Computed values

r²SCAN with the RPA's correction predicts that the neutral V_Fe defect in MnFe3Al2 (space group #65) has an energy of a vacancy of Fe with the RPA's correction of 1.73 eV.